First-principles data

Pb3Hf2S7 in I4/mmm; GGA-PBEsol; directionally averaged hole effective mass (harmonic mean) 0.861 m₀
NbTa2Te6 in Cm; PBE+D3(BJ); mean atomic volume 25.1 Å^3/atom
CrNiAs2Se6 in C2; r²SCAN+rVV10; electronic density of states near the Fermi level (within about 0.2 eV) 0.277 states/eV per atom; spin polarization P close to the Fermi level -10.48 %; maximum atom-resolved spin moment 2.794 μ_B
TiAg3Al8 in C222; MACE-MPA-0 (machine-learned potential); E_f 0.05 eV/atom